Task: estimate the harmonic transition-state theory on rev-vdW-DF2 result for NH* → H* + N* on NH-precovered Rh(111) (7.9 NH/nm²) (surface cell area 1.01 nm²) (remark: this method missed its lab check on clean surfaces' barriers; the layer rearranges into a higher form than its reference, and a lower one may exist).
Answer: log10(kf/s⁻¹) at 200 °C 2.8, log10(kf/s⁻¹) at 300 °C 4.7, log10(kf/s⁻¹) at 400 °C 6.0 and log10 of the reverse rate constant in s⁻¹ at 300 °C, per site at unit coverages 6.0

Task: estimate the harmonic transition-state theory on optB88-vdW//rev-vdW-DF2 result for the reaction CHCHO* → HCO* + CH* on Mo(110) (remark: the same calculation in rev-vdW-DF2 missed its lab check on barriers).
Answer: log10(kf/s⁻¹) at 200 °C 5.7, log10(kf/s⁻¹) at 300 °C 7.0, log10(kf/s⁻¹) at 400 °C 7.9 and log10 of the reverse rate constant in s⁻¹ at 300 °C, per site at unit coverages 1.6

Task: estimate the harmonic transition-state theory on rev-vdW-DF2 result for the reaction Si2H6* + Cl* → SiH3SiH2* + HCl* on Cu(111) (remark: this method missed its lab check on barriers; an adsorbate has partly split).
Answer: log₁₀(k1/s⁻¹), forward step, per site with θ = 1 for each adsorbed reactant, T = 200 °C 2.5, log₁₀(k1/s⁻¹), forward step, per site with θ = 1 for each adsorbed reactant, T = 300 °C 4.3 and log₁₀(k1/s⁻¹), forward step, per site with θ = 1 for each adsorbed reactant, T = 400 °C 5.6

Task: estimate the harmonic transition-state theory on optB88-vdW//rev-vdW-DF2 result for the surface step CHC(O)O* + O* → CC(O)O* + OH* on the (10-15) face of ruthenium (remark: the same calculation in rev-vdW-DF2 missed its lab check on barriers).
Answer: log₁₀(k1/s⁻¹), forward step, per site with θ = 1 for each adsorbed reactant, T = 200 °C -3.7, log₁₀(k1/s⁻¹), forward step, per site with θ = 1 for each adsorbed reactant, T = 300 °C -0.7, log₁₀(k1/s⁻¹), forward step, per site with θ = 1 for each adsorbed reactant, T = 400 °C 1.4 and log10 of the reverse rate constant in s⁻¹ at 300 °C, per site at unit coverages -3.0

Task: estimate the harmonic transition-state theory on rev-vdW-DF2 result for CHOH* → CH* + OH* on Al/Sc-terminated Al3Sc(111) (remark: this method missed its lab check on barriers).
Answer: log10(kf/s⁻¹) at 200 °C 9.7, log10(kf/s⁻¹) at 300 °C 10.4, log10(kf/s⁻¹) at 400 °C 10.8 and log10 of the reverse rate constant in s⁻¹ at 300 °C, per site at unit coverages -2.5

Q: What does harmonic transition-state theory on rev-vdW-DF2 give for the elementary step SiH2SiH2_ad → 2 SiH2_ad on Si-terminated CoSi2(111) (remark: this method missed its lab check on barriers; a bond is so stretched that an adsorbate may be little more than its pieces; no saddle was found on the path)?
A: The log10(kf/s⁻¹) at 200 °C is 13.0, the log10(kf/s⁻¹) at 300 °C is 13.1 and the log10(kf/s⁻¹) at 400 °C is 13.1.

Task: estimate the harmonic transition-state theory on RPBE//rev-vdW-DF2 result for the reaction Al(N(CH3)2)2* → Al(N(CH3)2)* + N(CH3)2* on Al-terminated RuAl(100).
Answer: log10(kf/s⁻¹) at 200 °C 3.2, log10(kf/s⁻¹) at 300 °C 5.0, log10(kf/s⁻¹) at 400 °C 6.2 and log10 of the reverse rate constant in s⁻¹ at 300 °C, per site at unit coverages 7.8

Task: estimate the harmonic transition-state theory on RPBE//rev-vdW-DF2 result for the reaction Al(N(CH3)2)Cl* → Al(N(CH3)2)* + Cl* on Al-terminated θ-CuAl2(001) (remark: the surface itself rearranges).
Answer: log10(kf/s⁻¹) at 200 °C 2.4, log10(kf/s⁻¹) at 300 °C 4.2, log10(kf/s⁻¹) at 400 °C 5.4 and log10 of the reverse rate constant in s⁻¹ at 300 °C, per site at unit coverages 7.9

Q: What does harmonic transition-state theory on RPBE//rev-vdW-DF2 give for the reaction Al(CH3)3F(a) → Al(CH3)3(a) + F(a) on Al-terminated γ-TiAl(110) (remark: the surface itself rearranges; DFT didn't follow the whole path; further bonds break past the saddle)?
A: The log10(kf/s⁻¹) at 200 °C is -1.0, the log10(kf/s⁻¹) at 300 °C is 1.2, the log10(kf/s⁻¹) at 400 °C is 2.7 and the log10 of the reverse rate constant in s⁻¹ at 300 °C, per site at unit coverages is 5.6.

Task: estimate the harmonic transition-state theory on rev-vdW-DF2 result for AlH* -> Al* + H* on Al/Rh-terminated RhAl (110) (remark: this method missed its lab check on barriers).
Answer: log10(kf/s⁻¹) at 200 °C 9.8, log10(kf/s⁻¹) at 300 °C 10.4, log10(kf/s⁻¹) at 400 °C 10.8 and log10 of the reverse rate constant in s⁻¹ at 300 °C, per site at unit coverages 10.1

Task: estimate the harmonic transition-state theory on r²SCAN+rVV10//rev-vdW-DF2 result for CH2CHC* → CHCHC* + H* on the Mo/N-terminated β-Mo2N(001) surface (remark: the same calculation in rev-vdW-DF2 missed its lab check on barriers; the program warned about an electronic state).
Answer: log10(kf/s⁻¹) at 200 °C -3.1, log10(kf/s⁻¹) at 300 °C -0.2 and log10(kf/s⁻¹) at 400 °C 1.8

Q: What does harmonic transition-state theory on r²SCAN+rVV10//rev-vdW-DF2 give for the reaction Rh(acac)2* → Rh(CH3C(O)CHC(CH2)O)(acac)* + H* on Si-terminated MnP-type RhSi(011) (axes b < a < c) (acac: acetylacetonate) (remark: the same calculation in rev-vdW-DF2 missed its lab check on barriers)?
A: The log10(kf/s⁻¹) at 200 °C is 5.5, the log10(kf/s⁻¹) at 300 °C is 6.6, the log10(kf/s⁻¹) at 400 °C is 7.4 and the log10 of the reverse rate constant in s⁻¹ at 300 °C, per site at unit coverages is 10.0.

Q: What does harmonic transition-state theory on rev-vdW-DF2 give for the reaction of adsorbed AlH3Cl with adsorbed WO2Cl to form adsorbed WHO2Cl and AlH2Cl on W(110) (remark: this method missed its lab check on barriers)?
A: The log₁₀(k1/s⁻¹), forward step, per site with θ = 1 for each adsorbed reactant, T = 200 °C is 7.0, the log₁₀(k1/s⁻¹), forward step, per site with θ = 1 for each adsorbed reactant, T = 300 °C is 7.9, the log₁₀(k1/s⁻¹), forward step, per site with θ = 1 for each adsorbed reactant, T = 400 °C is 8.5 and the log10 of the reverse rate constant in s⁻¹ at 300 °C, per site at unit coverages is 10.2.

Q: What does harmonic transition-state theory on RPBE//rev-vdW-DF2 give for Co(CH2CHCH)* → Co* + CH2CHCH* on the Co/Si-terminated CoSi(100) surface?
A: The log10(kf/s⁻¹) at 200 °C is -1.7, the log10(kf/s⁻¹) at 300 °C is 0.8, the log10(kf/s⁻¹) at 400 °C is 2.6 and the log10 of the reverse rate constant in s⁻¹ at 300 °C, per site at unit coverages is 5.6.

Q: What does harmonic transition-state theory on optB88-vdW//rev-vdW-DF2 give for the reaction IrF6* → IrF5* + F* on Ir(111) precovered with 3.9 NH per nm² (1.03 nm² cell) (remark: the same calculation in rev-vdW-DF2 missed its lab check on clean surfaces' barriers; the layer has a lower arrangement that the search missed; the barrier may be far too high, as the path may not begin at the reactant's lowest pose; the search may have missed a lower arrangement of the layer; may be too fast, as any rise to the separated fragments isn't counted)?
A: The log10(kf/s⁻¹) at 200 °C is 7.7, the log10(kf/s⁻¹) at 300 °C is 8.5, the log10(kf/s⁻¹) at 400 °C is 9.1 and the log₁₀ of the reaction probability per gas-surface collision at 300 °C, without blocking by the layer is 0.0.

Q: What does harmonic transition-state theory on optB88-vdW//rev-vdW-DF2 give for CH3(a) → CH2(a) + H(a) on the Al-terminated (110) face of Al3Ti (remark: the same calculation in rev-vdW-DF2 missed its lab check on barriers)?
A: The log10(kf/s⁻¹) at 200 °C is 2.2, the log10(kf/s⁻¹) at 300 °C is 3.9, the log10(kf/s⁻¹) at 400 °C is 5.1 and the log10 of the reverse rate constant in s⁻¹ at 300 °C, per site at unit coverages is 5.6.